Calculated properties

compound, case, functional, remark, result
elementary step cyclo-CH(SiH2)CHCHCHCH* → (Cp)* + SiH2* on the Si termination of PtSi(011) (cell axes b < a < c), -, rev-vdW-DF2, this method missed its lab check; a much lower path may exist, "ETS − EIS, with the adsorbed reactant as initial state 1.19 eV"
B-Ta2O5, gallium-for-tantalum substitution (Ga_{Ta}), HSE06, a charge may not be stable, emission linewidth at 300 K for electron capture by the -1 charge state 0.82 eV